First-principles data

* SrB2S4 (space group P2/m, monoclinic), As-on-S substitution (AsS) (site 1 of 2), 1 out of 16: AM05 net spin moment of the cell 1 μB, largest spin moment on one atom 0.186 μB
* In6Al2As7Sb (space group P3m1), Ge substituting for As (site 4 of 7), 14.3% Ge: r²SCAN (remark: doubtful) net spin moment of the cell 0.136 μB, largest spin moment on one atom 0.052 μB